rearranged form of fluorinated β-Ga2O3(010), with terminal F and bridging F, recoil ejection of O from the surface, one trajectory, O atom with 3 O-Ga bonds to the surface, 1.75 Å down from the highest atom, given 12.45 eV at 50° from the outward surface normal, random unshadowed azimuth, cell area 1.37 nm², T = 0 K; r²SCAN molecular dynamics; local moment μ_O (within atomic spheres, t = 82.7 fs): 1.57 μ_B